Calculated properties

gas-phase dissociative ionization e⁻ + Si(NMe2)(OMe)3 → Si(OMe)3 + NMe2⁺ (rearranged) + 2 e⁻ by B2GP-PLYP-D3(BJ)//ωB97X-D3(BJ) (remark: not checked against measurements) → 0 K thermochemical limit for the reaction 10.09 eV
the gas-phase ion-pair formation e⁻ + Cu(NMe2)2 → Cu(NMe2)⁻ + NMe2⁺ (rearranged) + e⁻ by ωB97M-V//ωB97X-D3(BJ) (remark: not checked against measurements) → 0 K thermochemical limit for the reaction 7.41 eV
gas-phase dissociative electron attachment e⁻ + BCl2(hmds) → BCl(hmds)⁻ (rearranged) + Cl, hmds: bis(trimethylsilyl)amido by ωB97M-V//ωB97X-D3(BJ) (remark: not checked against measurements) → 0 K thermochemical limit for the reaction 2.80 eV
gas-phase ion-pair formation e⁻ + YCl3(OMe2) → YCl2(OMe2)⁺ + Cl⁻ + e⁻ by CCSD(T)//ωB97X-D3(BJ) (remark: not checked against measurements) → 0 K thermochemical limit for the reaction 7.56 eV